DFT results

Compound & Symmetry & Case & observed & Theory & Result \\
\hline
OsZrTe & F-43m & - & - & r2SCAN, of the electrons alone & refractive index 4.137; birefringence 0.000 \\
SrPtIn4 & Cmcm & - & - & r²SCAN & share of sunlight that a flat surface absorbs 31 %; plasmonic quality −ε1/ε2 at 633 nm 0.62; reflectance at 633 nm 69 %; transmittance of daylight through a film 10 nm thick 23 %; contrast of the reflectance between polarisations at 633 nm 4 points; ratio of the second-greatest to the greatest of the three principal plasma energies 0.84 \\
KNaI2O6 & R3 & - & - & r²SCAN & largest coupling of a longitudinal thickness vibration 35.9 %; largest longitudinal piezoelectric strain coefficient 50.2 pC/N; largest longitudinal piezoelectric stress coefficient 1.16 C/m²; largest transverse coefficient e31,f of a clamped film 0.56 C/m²; largest longitudinal piezoelectric voltage coefficient 388.2 mV m/N; largest harvesting figure e31,f²/ε 2.7 GPa \\
AlAuSiSe4 & I-4 & - & - & r²SCAN & formation energy -0.54 eV/atom \\
ReLaSi & P4/nmm & - & - & r²SCAN & magnetic moment 0.00 μB/atom \\
PrPd2Si2 & I4/mmm & - & - & r²SCAN & formation energy -0.96 eV/atom \\
MoLi3F6 & P-3c1 & - & - & derived from harmonic phonons (r2SCAN+U, with PBEsol+U's Born charges) & harmonic heat capacity per volume at 298 K by r2SCAN+U 3.21 MJ/(m³·K) \\
beta-gallium(II) sulfide & - & - & - & a fit to the RPA's screening (on r2SCAN's bands) & inverse range of the screening 1.22 Å⁻¹ \\
rucklidgeite (Bi2PbTe4) & - & - & formation enthalpy -168.5 kJ/mol (298 K) & optB86b-vdW & formation energy -0.28 eV/atom \\
ordered AgBr0.25Cl0.75 & Pm-3m & - & - & HSE & magnetic moment 0.00 μB/atom \\
CaSiBr & P-6m2 & - & - & r2SCAN+rVV10 & volume 27.4 Å³/atom \\
Cu3TaTe2S2 & Cmm2 & gap: HSE06 & - & the Bethe-Salpeter equation (on r2SCAN's bands, from HSE06's gap) & photon energy of the first bright exciton (counted from HSE06's gap) 2.40 eV \\
Ni2HfSi2 & I4/mmm & - & - & r²SCAN & volume 13.3 Å³/atom \\
BaSrTi2O6 & Amm2 & - & - & r2SCAN+rVV10 & magnetic moment 0.00 μB/atom \\
Lu2KF7 & Cmmm & - & - & r²SCAN & electronic permittivity 2.11; lowest optical vibration at Γ 47 cm⁻¹; highest vibration at Γ, with the longitudinal shift 558 cm⁻¹ \\
InOI (indium oxyiodide) & Pmmn & - & - & a fit to the RPA's screening (on r2SCAN's bands) & inverse range of the screening 1.24 Å⁻¹ \\
Pb3Th & Pm-3m & - & - & r²SCAN & phonon-limited resistivity at 300 K along the best direction in r2SCAN 26.17 μΩ cm; ratio of the highest to the lowest resistivity by direction in r2SCAN 1; phonon-limited resistivity at 77 K by Ziman's formula in r2SCAN 6.16 μΩ cm; rise of the phonon-limited resistivity with temperature at 300 K in r2SCAN 0.34 % per K; Drude lifetime of the electrons at 300 K in r2SCAN 4.3 fs; plasma energy in r2SCAN 6.63 eV \\
ordered GeBr0.5Cl1.5 & P21 & - & - & optB88-vdW & formation energy -0.88 eV/atom \\
AlLiAs2O7 & C2 & gap: G0W0 & - & the Bethe-Salpeter equation (on r2SCAN's bands, from G0W0's gap) & calculated photon energy of the first bright exciton (counted from G0W0's gap) 6.19 eV \\
ordered SnSe0.5S0.5 & Pmc21 & - & - & vdW-DF3-opt2 & calculated band gap 0.58 eV \\
Ca4Pd7Ge6 & Im-3m & - & - & r²SCAN & magnetic moment 0.00 μB/atom \\
Cs2N3Cl & I4/mmm & - & - & r²SCAN & formation energy -0.85 eV/atom \\
Sc2Cd3Ge3O12 garnet & - & - & - & r²SCAN & magnetic moment 0.00 μB/atom \\
SnNi2Y2 & Immm & - & - & r²SCAN & resistivity at 300 K 37.4 μΩ cm \\